Computed values

Compound	Space group	Case	Method	Remark	Substitution energy E_sub [eV]
Bi4SeS	P-3m1, trigonal	chlorine incorporated on the sulfur sublattice, 1-in-6 replacement	PET-OMAD-S (machine-learned potential)	doubtful: it includes the strain energy of another functional's geometry	-0.9
beta-Ge3N4	-	sulfur incorporated on the nitrogen sublattice (site 1 of 2), 1-in-16 replacement	PET-OMat-S (machine-learned potential)	-	1.7
TaMoN2	P-6m2, hexagonal	titanium incorporated on the tantalum sublattice, 1-in-9 replacement	PET-OMat-S (machine-learned potential)	-	-1.4
ZrSiS	Cmme, orthorhombic	phosphorus incorporated on the sulfur sublattice, +1.6% biaxial strain in the (110) plane, 1/8 doping	SevenNet-l3i5 (machine-learned potential)	-	1.0
Ge3Si3N8	Cc, monoclinic	antimony incorporated on the germanium sublattice (site 1 of 3), 1-in-6 replacement	r²SCAN	doubtful: it includes the strain energy of another functional's geometry	3.6
W4MoSi10	Fmmm, orthorhombic	rhenium incorporated on the tungsten sublattice (site 1 of 2), 1-in-12 replacement	PET-OMat-S (machine-learned potential)	-	-0.1
CuS	P42/mmc, tetragonal	aluminum incorporated on the copper sublattice, 1-in-16 replacement	GGA-PBEsol	-	-0.9
alpha-Si3N4	-	boron incorporated on the silicon sublattice (site 2 of 2), 1-in-12 replacement	SevenNet-l3i5 (machine-learned potential)	-	2.5
Al2NP	P3m1, trigonal	silicon incorporated on the nitrogen sublattice (site 1 of 3), 1-in-9 replacement	SevenNet-l3i5 (machine-learned potential)	-	3.1
Y2CuGa8	Cmmm	Ge substituting for Ga (site 2 of 3), 1 in 24	r²SCAN	-	0.2
MgZn4O5	I4/mmm	Sn substituting for Zn (site 2 of 2), 1 in 20	r²SCAN+rVV10	doubtful: it includes the strain energy of another functional's geometry	3.0
NbMoS4	P-6m2, hexagonal	bismuth incorporated on the molybdenum sublattice, 1-in-4 replacement	optB88-vdW	doubtful: it includes the strain energy of another functional's geometry	5.2
BaPtSb	P-6m2, hexagonal	copper incorporated on the platinum sublattice, 1-in-8 replacement	GGA-PBE	-	0.7
Mg2CdZnS4	R3m	P substituting for S (next to 1 Mg and 3 Zn), 1 in 16	WC	doubtful: it includes the strain energy of another functional's geometry	2.7
PtSeTe	P-3m1, trigonal	rhodium incorporated on the platinum sublattice (next to 6 Te), 1-in-8 replacement	GGA-PBE	-	-0.1
Cd4Se3Te	P3m1, trigonal	phosphorus incorporated on the selenium sublattice (site 1 of 3), +2.4% biaxial strain in the (0001) plane, 1/12 doping	PET-OMat-S (machine-learned potential)	-	1.6
PbSnSe2Te	R3m	Sb substituting for Te, 1 in 7	rVV10	-	0.8
MgSnAs2	R3m, rhombohedral	tellurium incorporated on the arsenic sublattice (next to 3 Mg and 1 Sn), 1-in-14 replacement	r²SCAN+D3(BJ)	-	-0.3
Ga3AlSb4	Pm, monoclinic	indium incorporated on the aluminum sublattice (site 1 of 2), 1-in-4 replacement	PBE+D3(BJ)	doubtful: it includes the strain energy of another functional's geometry	0.1
In6P5As	P1, triclinic	silicon incorporated on the phosphorus sublattice (site 4 of 5), 1-in-10 replacement	MS2	doubtful: it includes the strain energy of another functional's geometry	1.8
tetragonal LaC2	I4/mmm, tetragonal	nitrogen incorporated on the carbon sublattice, 1-in-16 replacement	PET-OMat-S (machine-learned potential)	-	-1.5
Ga3Al2As5	Cm	Hg substituting for Ga (site 2 of 2), 1 in 9	rVV10	doubtful: it includes the strain energy of another functional's geometry	1.6
ZrGa3	I4/mmm	Ta substituting for Zr, 1 in 9	GGA-PBEsol	-	1.2
A15 Ta3Sb	-	silicon incorporated on the antimony sublattice, 1-in-8 replacement	GGA-PBE	-	-0.6